Computed values

β-Ga2O3 in C2/m, Tc on Ga's site, charge +1, spin 3/2, on the Ga site with 6 O at a mean 2.00 Å, about Cs symmetry, nucleus: Ga with 4 O at 1.82 to 1.86 Å, 3.38 Å from the atom with the most spin, mean of 2 alike, the higher in isotropic coupling's size of 2 such by DD-PBE0 on HSE06 geometries -> ⁶⁹Ga nuclear quadrupole coupling eQV_zz/h 17.0 MHz, net spin within the atom's Voronoi cell 0.006 electrons
niobium disilicide (NbSi2) in P6_222, Ru dopant on a Si site by r2SCAN -> Bader charge on Ru -0.74 e, magnetic moment on the Ru atom 0 μB, defect relaxation volume 3.6 Å3, nearest Ru–Si separation 2.53 Å, nearest Ru–Nb separation 2.67 Å
wurtzite ZnO with 16.7% Li and 16.7% Ga on the cation sublattice, stress-free, one quasi-random Zn32Li8Ga8O48 cell, single domain by r2SCAN+rVV10 (remark: this method missed its lab check) -> piezoelectric coefficient d33 13.7 pm/V, piezoelectric coefficient d31 -6.4 pm/V, piezoelectric coefficient d15 -13.6 pm/V, effective piezoelectric coefficient d33,f of a clamped film along c 7.36 pm/V
monoclinic hafnium dioxide in P2_1/c, complex of a La dopant on a Hf site and a C dopant on an O site, charge +2, spin 1/2, on the O site with 3 Hf at a mean 2.08 Å, about C1 symmetry, nucleus: Hf with 7 O at 2.04 to 2.26 Å and 1 C at 2.47 Å, 2.47 Å from the atom with the most spin by HSE06 (remark: the isotropic part lacks core polarization) -> smallest-magnitude principal value of the ¹⁷⁷Hf hyperfine tensor -6.93 MHz, ¹⁷⁷Hf principal hyperfine coupling constant (middle by magnitude) -11.4 MHz, largest-magnitude principal value of the ¹⁷⁷Hf hyperfine tensor -12.8 MHz
titanium monocarbide (TiC) in Fm-3m, one I atom captured by the Ti monovacancy, I next to 6 C, including the vacancy's formation, I taken from I2 gas, removed Ti referred to the pure element by r2SCAN (remark: not checked against measurements) -> solution energy without ZPE correction 10.32 eV, E_sol (with ZPE) 10.34 eV
amorphous multicomponent oxide with In, Ga and Zn cations in a mole ratio of 2:1:3, O atom (bonded to 1 In, 1 Ga and 2 Zn; 3.73 Å from the defect) at interstitial H (charge -1; as a hydroxyl; nearest metals In at 2.3 Å, In at 2.5 Å, Zn at 2.5 Å, Zn at 2.6 Å and Zn at 2.7 Å) by r2SCAN (remark: not checked against measurements; a learned potential made the glass; metals trap two of the electrons, and in HSE06 such forms are almost never as stable as charge +1; without the cell's charged background, about 0.2 eV higher per unit of positive charge; with the core hole its sign may differ) -> O 1s XPS binding energy shift (initial-state approximation) referenced to the mean of all O sites in the defect-free film 0.40 eV, defect-induced initial-state shift in the O 1s binding energy of the same atom -0.05 eV
β-Si3N4(0001) with 6.0 OH and 6.0 NH per nm², ordered monolayer of the silanetriol C12H25F3O3Si (O-H* + R-Si(OH)3 → O-Si(OH)2R* + H2O, R = 12,12,12-trifluorododecyl), 2 molecules per nm², 1 per cell by optB88-vdW on rev-vdW-DF2 geometries (remark: not checked against measurements; the silanes aren't cross-linked; the uncoated surface has a lower, rebuilt form) -> reaction energy per molecule relative to the uncoated surface and gas-phase molecules (negative = favorable) -2.06 eV
interstitial H in amorphous In-Sn-Zn oxide (In:Sn:Zn = 1:1:1), mean over samples, Fermi level at the conduction band minimum, against ½H2 by HSE06 (relaxed in HSE06) (remark: a learned potential made the glass; not checked against measurements) -> formation energy of the energetically most favourable site, charge +1 -1.44 eV, lowest formation energy over sites at charge -1, considering only hydride configurations at -1 0.94 eV
amorphous In-Ga oxide (In:Ga = 1:5), Ga atom (bonded to 5 O; 3.55 Å from the defect) at an O vacancy with one H 2.8 Å away (charge -1; as H on metal; the missing O was bonded to 3 Ga; the metals nearest to the vacant site are Ga at 1.5 Å, Ga at 1.7 Å, Ga at 2.2 Å, Ga at 3.2 Å and Ga at 3.3 Å) by r2SCAN (remark: such values missed their lab check; a learned potential made the glass; metals trap two of the electrons, and in HSE06 such forms are almost never as stable as charge +1; the sign means little, as η is near 1) -> ⁷¹Ga NMR quadrupolar coupling parameter C_Q -9.5 MHz, EFG tensor asymmetry 0.90
cleavage of Al(CH3)3I* into Al(CH3)3* and I* on the Al/Cu-terminated (101) surface of θ-phase CuAl2 by optB88-vdW//rev-vdW-DF2 (remark: the same calculation in rev-vdW-DF2 missed its lab check; only an estimate, as no saddle converged) -> ETS − EIS, with the adsorbed reactant as initial state 0.08 eV
antimony at the coincidence-lattice interface of molybdenum (110) with the (0001) face of β-phase Si3N4, one solute atom per 1.05 nm², matched at 15:2 surface cells, rotated by 19.5°, Si3N4 strained by 3.6% and 1.5% by r2SCAN (remark: not checked against measurements; an idealized interface, with no sites tried inside the Si3N4; the fracture surfaces are metastable; the parted face has a broken bond, near which the guest sits; includes a transfer of charge that parted faces wouldn't have) -> ΔE_seg^s, bulk Mo substitutional site → Si3N4 fracture surface (negative if segregation is favored) -2.77 eV
WOClF3···TiCl3F product complex formed by gas-phase ligand exchange between WOF4 and TiCl4, singlet by ωB97X-D3(BJ) -> entropy relative to the separated reactants at 298 K and 1 bar -154.7 J/(mol K), F–Ti distance for the extra bond between the two reactants 2.29 Å, MBO(F–Ti) for the additional bond between reactants 1 and 2 0.22, sum of Hirshfeld atomic charges Σq over the fragment from reactant 1 -0.06 e
homogeneous gas-phase protolytic reaction between HfH2F2 and H2 producing HfH3F and HF by collision-limit rate theory on ωB97M-V//ωB97X-D3(BJ) (remark: this method missed its lab check on rates; no saddle was found, and the real rate may be far lower) -> log10 of an upper bound on the high-pressure-limit rate coefficient in cm³ molecule⁻¹ s⁻¹ at 100 °C -40.7, log10 of an upper bound on the high-pressure-limit rate coefficient in cm³ molecule⁻¹ s⁻¹ at 200 °C -33.8, log10 of an upper bound on the high-pressure-limit rate coefficient in cm³ molecule⁻¹ s⁻¹ at 300 °C -29.4, log10 of an upper bound on the high-pressure-limit rate coefficient in cm³ molecule⁻¹ s⁻¹ at 400 °C -26.2
zinc-blende AlP in F-43m, interstitial Mg, charge +2, no free-carrier scattering, 1e20 defects/cm³, 300 K, relaxation-time approximation by r2SCAN + T-matrix and Boltzmann transport (remark: this method missed its lab check on dopants that give free carriers; the defect's scattering is probably a little low) -> frequency below which phonons carry 50% of the heat 2.4 THz, phonon mean free path Λ corresponding to a normalized cumulative thermal conductivity of 50% 400 nm
Al(CH3)Cl2* dissociating to Al(CH3)Cl* + Cl* on Al/Cu-terminated η2-CuAl(001) (b < c < a) by harmonic transition-state theory on rev-vdW-DF2 (remark: this method missed its lab check on barriers) -> log10(kf/s⁻¹) at 200 °C 7.9, log10(kf/s⁻¹) at 300 °C 8.8, log10(kf/s⁻¹) at 400 °C 9.4, log₁₀(k_−1/s⁻¹), reverse step, per site with θ = 1 for each reacting adsorbate, T = 300 °C 9.9, log10 of the reactive sticking coefficient at 300 °C 0.0
bixbyite indium sesquioxide in Ia-3, complex of an O self-interstitial and an O self-interstitial, charge -2, C1 symmetry, local vibrational mode: the highest of 5, mainly a stretch of O-O by HSE06 at r2SCAN's lattice (remark: its lab check passed, but had no case like this) -> harmonic mode frequency ω (80-site supercell, Brillouin zone sampled at one point) 993 cm^-1
SiH3(NiPr2)/Al(111), clean surface, coverage 0.91 per nm², intact by r2SCAN+rVV10 (remark: some Bader basins are ill defined) -> net QTAIM charge of the adsorbate -0.09 e
interstitial O in amorphous Ga-Zn oxide (Ga:Zn = 1:5), at a site where it rests at charge 0 as a peroxide ion, with O bonded to Zn at 2.02 Å, Zn at 2.03 Å, Zn at 2.10 Å, and O bonded to Zn at 1.96 Å, Zn at 2.16 Å by DD-PBE0 (remark: a learned potential made the glass; not checked against measurements, and a related check on crystals missed; a single hole may be bound too weakly; one site in one model; a lower form exists; includes a lasting rearrangement of the glass) -> E_CBM - E(2-/-) 1.97 eV, E(2-/-) - E_VBM 1.57 eV
GaN(10-10) with NH2 and H coadsorbed one per site on all first-layer Ga and N atoms respectively, band of the scissor of NH2 bonded to Ga (2 modes per cell) at the reacting site after the step N-H* + HfCl4 → N-HfCl3* + HCl, 1.0 nm² cell by rev-vdW-DF2 (remark: not checked against measurements; the product may have lower forms) -> out-of-plane IR intensity per cell 5.6 km/mol
bare W(110), C atom (bonded to 2 H and 2 C) of intact adsorbed Si(nPr)Cl3, coverage 0.88 per nm² by r2SCAN on r2SCAN+rVV10 geometries (remark: at best metastable, as a reacted form is lower) -> net Bader charge of the carbon atom in the ground state 0.06 e, atoms-in-molecules (AIM) charge on C with the core vacancy present and its charge counted -1.06 e, adsorbate's uptake of Bader electrons in response to core ionisation (overstates the charge transfer) 0.37
La-on-Si substitutional center near the interface of SiO2 with the polar basal planes of 4H-SiC, 0.9 Å into the 4H-SiC from interface 2, the C face, (000-1), of 4H-SiC against SiO2, at a site bonded to 4 C by TASK (remark: one site in one model; includes a wider rearrangement of the stack; not converged with the cell's size; its depth differs with its charge) -> ε(-1/-3) − E_VBM, 4H-SiC 1.45 eV
silicon (Si) in P6_3/mmc, brittle cleavage parallel to the (0001) crystallographic plane, hexagonal-diamond structure, cut between atomic planes 2.37 Å apart by r2SCAN -> surface broken bond density Db 7.9 per nm², longitudinal modulus along the plane normal 228 GPa
monoclinic zirconium oxide in P2_1/c, complex of a Nb dopant on a Zr site and a La dopant on a Zr site, charge +1, spin 1/2, about C1 symmetry, nucleus: Zr with 7 O at 2.03 to 2.51 Å, 2.51 Å from the atom with the most spin by PBEsol on HSE06 geometries (remark: a lower, rearranged state exists; the isotropic part lacks core polarization) -> ⁹¹Zr dipolar hyperfine term T (A∥ = a_iso + 2T) 0.58 MHz
4H-silicon carbide in P6_3mc, Re dopant on a C site, 4H polytype, quasi-cubic (k) C site, charge +3, Re relaxed off the site by PBEsol (partly with r2SCAN force constants) + T-matrix (remark: not checked against measurements; the defect's scattering is probably a little low; a charged defect's resonance can depend on the cell's size; from a small supercell, whose images affect the defect strongly) -> lowest phonon resonance frequency (sharp or broad resonance) in the scattering phase shifts 2.9 THz